Crystal & Symmetry & Theory & Remark & Enthalpy of formation [eV atom⁻¹] \\
\hline
GaIn2BAs4 & I-4, no. 82 & PET-OMAD-S (machine-learned potential) & - & -0.10 \\
Ti2HfBa3O9 & P-3m1, no. 164 & MACE-MPA-0 (machine-learned potential) & - & -3.32 \\
ordered ReS0.5Se1.5 & P3m1, no. 156 & rev-vdW-DF2 & - & -0.16 \\
PbSiGe2 & P-4m2 & PBEsol & doubtful: it includes the strain energy of another functional's geometry & 0.22 \\